Calculations on Ga$_{6}$P$_{4}$SbAs in C222, No. 21 (in the unit cell of In$_{6}$P$_{4}$SbAs) with PET-OMAD-S (machine-learned potential) yield a bulk modulus of 21 GPa.

With SevenNet-l3i5 (machine-learned potential), we obtain for Cs$_{3}$SO$_{4}$F in P$\bar{4}$3m, No. 215 a bulk modulus of 24 GPa.

Calculations on LuCr2AlO6 in R3 (on the lattice of ScCr2AlO6) with MACE-MPA-0+D3(BJ) (machine-learned potential) yield a bulk modulus of 245 GPa.

With PBEsol, we obtain for Mn$_{6}$FeAlO$_{2}$ in Fm$\bar{3}$m, No. 225 a bulk modulus of 92 GPa.